Within DFT-r2SCAN, Ag2 Al1 Cu1 [Cm, monoclinic] (ordered Cm structure with 50% unlike-atom pairs) (remark: doubtful) is found to have an energy relative to the Cm ordering with 100% unlike pairs of 16.66 meV per atom.